Simulation summary

Calculations on the reaction CH2N* → HCN* + H* on Mo(111) with rev-vdW-DF2 yield a C–H distance in the transition state, breaking bond of 1.44 Å, an absolute value of the transition-state imaginary frequency, frozen slab of 965 cm-1, a total net Bader charge of the adsorbed species in the TS geometry of -1.49 e and a zero-point energy correction to the forward activation energy of -0.17 eV. With r2SCAN+rVV10, we obtain for ZnEt2 adsorbed on bare monoclinic HfO2(-111) (coverage 0.76 per nm², intact) a slab deformation energy of 0.31 eV, a ΔE_def of the adsorbate of 0.52 eV, an interaction term of the adsorption energy, with adsorbate and surface in their deformed geometries of -2.47 eV and a nonlocal vdW term of the adsorption energy of -0.61 eV. Calculations on an In atom (with a share of the trapped electrons; neighbours O at 2.10, 2.10, 2.37 and 2.57 Å; nearest metal In at 2.84 Å; 3.3 Å from the defect) at interstitial H (charge -1; as a hydroxyl; nearest metals Ga at 2.6 Å, Ga at 2.6 Å, In at 2.8 Å, Ga at 3.1 Å and Ga at 3.1 Å) in amorphous indium gallium oxide with an atomic In:Ga ratio of 1:5 with LAK ΔSCF on r2SCAN geometries (remark: not checked against measurements; a learned potential made the glass; metals trap two of the electrons, and in HSE06 such forms are almost never as stable as charge +1; without the cell's charged background, about 0.2 eV higher per unit of positive charge) yield an EB(In 3d) − ⟨EB(In 3d, defect-free film)⟩ of -0.56 eV. With RPBE-D3//r2SCAN+rVV10, we obtain for adsorbed RuO4 on β-Si3N4(0001) with surface densities of 6.0 nm⁻² OH and 6.0 nm⁻² NH (molecularly adsorbed at 0.67 per nm²) (remark: not checked against measurements; the surface is metastable, as it has a lower form) a ΔE_ads (negative means binding) of -0.44 eV. Calculations on C_Se point defect in suspended monolayer InSe with HSE06 (remark: a lower state was found; such values missed their lab check) yield an ε(+2/+1) − Ev of -0.02 eV, an Ec − ε(+2/+1) of 2.29 eV and a defect level ε(+2/+1) with respect to the vacuum level of -6.46 eV. With rev-vdW-DF2, we obtain for the band of the bend of GeH bonded to Ge and two Si (2 modes per cell) at the reacting site after the step SiH2Cl2(g) → SiHCl2* + H* (at two bonded surface atoms (bare Ge and bare Ge)) on otherwise H-covered Si(110) (1.3 nm² cell) (remark: not checked against measurements; the product may have lower forms) an IR band intensity per simulation cell (electric field along the surface normal) of 0.8 km/mol. With r2SCAN+rVV10 with PBEsol's Born charges and ε∞, we obtain for SrTiO3 with the perovskite structure ((001) film at +1% biaxial strain, space group Ima2, pseudocubic axes a ≤ b, single domain at 0 K and fixed strain) (remark: this method missed its lab check; the cell is polar, so this may be a frozen ferroelectric's response; omits the quantum motion that keeps real SrTiO3 non-polar) a secant permittivity along the film normal between ±1 MV/cm of 150, an induced OOP polarization at a bias field of 1 MV/cm of 13.20 μC/cm2 and a stored energy density at an out-of-plane field of 1 MV/cm of 5.73 J/cm³. Calculations on an O atom (bonded to 4 Zn; 2.96 Å from the defect) at an O vacancy holding two H (charge 0; as two H on metals; the missing O was bonded to 1 In and 3 Zn; nearest metals Zn at 2.0 Å, Zn at 2.1 Å, In at 2.4 Å, Zn at 2.6 Å and Zn at 2.6 Å) in amorphous indium zinc oxide with an atomic In:Zn ratio of 1:5 with r2SCAN (remark: such values missed their lab check; a learned potential made the glass) yield a ¹⁷O C_Q of 2.28 MHz and an asymmetry ηQ of the quadrupole coupling tensor of 0.56. Calculations on a defect of charge +2 consisting of holes self-trapped as a peroxide in a loosely packed amorphous InGaZnO4 network of density 5.53 g/cm³ (on atoms within a few Å of an O site at the top of the valence band, originally bonded to Ga at 2.00 Å, Zn at 2.06 Å, In at 2.08 Å, In at 2.16 Å, Fermi level at the conduction band minimum, against the perfect film) with DD-PBE0 (remark: a learned potential made the glass; not checked against measurements, and a related check on crystals missed; one site in one model; includes a lasting rearrangement of the glass) yield a formation energy at charge +2 of 4.77 eV. Calculations on the bond scission of adsorbed CH2C(O)CHCC(C)CC that gives CHC(O)CHCC(C)CC* and H* on ruthenium (10-11) with r2SCAN+rVV10//rev-vdW-DF2 (remark: not checked against measurements) yield a ΔrE for separately adsorbed species of -0.19 eV. Calculations on a C atom (in C12H29HfO4; bonded to H, O and 2 C; C-O 1.43 Å, C-C 1.52 Å; one of 3 alike) of reacted Hf(OiPr)4 (turned into C12H29HfO4 (with H from the slab, on O)) on silanol-terminated SiO2 (α-cristobalite, (101) face) with 4.9 single ≡Si–OH sites per nm² (surface coverage 0.61 nm⁻²) with r2SCAN ΔSCF on r2SCAN+rVV10 geometries (remark: not checked against measurements; other products may be lower) yield a core-level C 1s binding-energy shift (relative to C bonded to H, O and 2 C in gaseous Hf(OiPr)4) of -0.37 eV, an initial-state part of the C 1s shift (relative to C bonded to H, O and 2 C in gaseous Hf(OiPr)4) of 0.29 eV and a final-state (screening) part of the C 1s shift (relative to C bonded to H, O and 2 C in gaseous Hf(OiPr)4) of -0.66 eV. Calculations on YPd (Cmcm) (axes a < c < b) with RPBE + Boltzmann transport with electron-phonon scattering (remark: the same calculation in r2SCAN missed its lab check) yield a ρph along the a axis at 295 K of 15.1 μΩ cm, a ρb(295 K), phonon-limited of 24.6 μΩ cm, an electron-phonon resistivity at 295 K along [001] of 10.3 μΩ cm, a phonon-limited ρ (295 K, from direction-averaged σ) of 14.7 μΩ cm and an EMFP at 295 K (ρλ product / phonon-limited resistivity) of 8.82 nm. Calculations on diffusion of As along the fcc Cu Σ5 (210)[001] symmetric tilt GB with PBEsol (remark: the same calculation in r2SCAN missed its lab check) yield an activation enthalpy of diffusion in the [001] direction, including any defect formation enthalpy of 0.94 eV. Calculations on the bond scission of adsorbed Co(CH2CHCH2) that gives Co(CH2CHCH)* and H* on cobalt (0001) with optB88-vdW//rev-vdW-DF2 (remark: the same calculation in rev-vdW-DF2 missed its lab check) yield an Ea from the adsorbed reactant of 0.66 eV. Calculations on the gas-phase reaction Hf(MeCp)2(CH3)2 + cyclo[OSiH2OSiH2OSiH2] → Hf(OSiH2OSiH2OSiH2CH3)(MeCp)2(CH3) (second reactant: a molecular model of a siloxane ring of three Si; surface modeled: silica) with transition-state theory with Eckart tunneling on ωB97M-V//ωB97X-D3(BJ) (remark: not checked against measurements) yield a log10(k∞/k_coll) at 100 °C of -17.7, a log10(k∞/k_coll) at 200 °C of -15.7, a log10(k∞/k_coll) at 300 °C of -14.3 and a log10(k∞/k_coll) at 400 °C of -13.3. Calculations on an interstitial ruthenium atom in corundum (Al2O3) (net magnetization 1 μB (q = -1), 0 μB (q = -2)) with HSE06 (remark: one charge is never the lowest (negative U)) yield an ε(-1/-2) − Ev of 6.44 eV and an Ec − ε(-1/-2) of 1.67 eV. With r2SCAN-D4//ωB97X-D3(BJ), we obtain for the gas-phase reaction CH3CH2SH + SiH(OSiH3)3 → H2 + Si(OSiH3)3(SCH2CH3) (second reactant: a molecular model of a hydride; surface modeled: silica) (remark: not checked against measurements) an enthalpy change of the reaction at 298 K of -61.1 kJ mol⁻¹. With r2SCAN, we obtain for an O atom (bonded to 1 Ga and 3 Zn; 3.50 Å from the defect) at interstitial H (charge -1; as H on metal; nearest metals Zn at 1.6 Å, Zn at 1.7 Å, Ga at 2.8 Å, Zn at 3.3 Å and Ga at 3.3 Å) in amorphous indium gallium zinc oxide with an atomic ratio of In:Ga:Zn = 2:1:2 (remark: such values missed their lab check; a learned potential made the glass; usually not the lowest form at this charge) a ¹⁷O C_Q of 4.00 MHz and an asymmetry ηQ of the quadrupole coupling tensor of 0.36. With LAK on r2SCAN geometries, we obtain for the 105 O atoms in amorphous indium gallium zinc oxide with an atomic ratio of In:Ga:Zn = 10:1:1 (pristine, quenched model 4) (remark: such values missed their lab check; a learned potential made the glass) a site-averaged absolute value of C_Q for ¹⁷O (all O sites) of 2.94 MHz, a ⟨abs(C_Q)⟩ of ¹⁷O over the 40 sites with 3 metal–O bonds each of 4.34 MHz and a ⟨abs(C_Q)⟩ of ¹⁷O over the 65 sites with 4 metal–O bonds each of 2.08 MHz. Calculations on a shorted capacitor of polar (Pca21) Hf0.5Zr0.5O2 (001) between Co-ended CoSi2(001) electrodes (8 cation planes thick, ordered alloy, fluorite-type CoSi2 strained to fit the film, abrupt single-domain model, polarization counted from cubic fluorite, polarized from bottom to top, with one O vacancy in the outermost layer at the top interface, one per 53 Å², neutral cell) with RPBE on r2SCAN+rVV10 geometries (remark: not checked against measurements; the electrode is strained by up to 5.1%) yield an uncorrected vacancy formation energy referenced to O2 at 0 K of 4.20 eV. Calculations on the etch step (*Ge)(*GeH)2GeH + H2O(g) + NH3(g) → (*Ge)(*GeH)2Ge(OH) + H2(g) + NH3(g) (H2O replacing H, with NH3 as the proton's relay) on H/Ge(110) at a coverage of one H on every top-layer Ge atom (simulation cell of 1.36 nm²) with r2SCAN+rVV10 yield a TS imaginary frequency (lower bound) of 514 cm-1. Calculations on the aqueous cleavage of the Ge-H bond of GeH(SiH3)2-H (a cluster model of SiGe) by HF (3 further explicit waters, etchant at 1 mol/L, direct path with no adduct) with ωB97M-V/SMD//B3LYP-D4 (remark: this method missed its lab check; the change with temperature is unreliable; ωB97M-V's barriers for Ge and SiGe are far above those from measured etch rates) yield an activation free energy at 80 °C (largest rise from the reactants or any earlier minimum) of 156.3 kJ mol⁻¹ and a log10 of the Eyring rate constant per bond (s⁻¹) at 80 °C and 1 M etchant of -10.3. With LAK on r2SCAN geometries, we obtain for an O atom (bonded to 1 In and 3 Zn; 3.91 Å from the defect) at an O vacancy (charge +2; the missing O was bonded to 1 In and 3 Zn; nearest metals Zn at 2.0 Å, Zn at 2.3 Å, In at 2.6 Å, Zn at 2.7 Å and Zn at 3.3 Å) in amorphous indium zinc oxide with an atomic In:Zn ratio of 1:3 (remark: such values missed their lab check; a learned potential made the glass) a ¹⁷O C_Q of 0.73 MHz. With transition-state theory on rev-vdW-DF2//r2SCAN+rVV10, we obtain for the reaction SiCl2(g) + H* → SiHCl2* (insertion in a surface bond) at a surface Si atom on hydrogen-covered silicon (001)-2×1 surface with a single subsurface carbon atom immediately under the reacting site (A = 2.36 nm² per surface cell) (remark: not checked against measurements) a log10 r (r in s⁻¹ per free site), from the gas phase at 1 Torr and 400 °C of 0.5, a log10 r (r in s⁻¹ per free site), from the gas phase at 1 Torr and 600 °C of 0.7, a log10 r (r in s⁻¹ per free site), from the gas phase at 1 Torr and 800 °C of 0.9, a log10 r (r in s⁻¹ per free site), from the gas phase at 1 Torr and 1000 °C of 1.1, a log k (base 10, s⁻¹) referenced to the adsorbed state, T = 400 °C of 8.6 and a log k (base 10, s⁻¹) referenced to the adsorbed state, T = 600 °C of 9.5.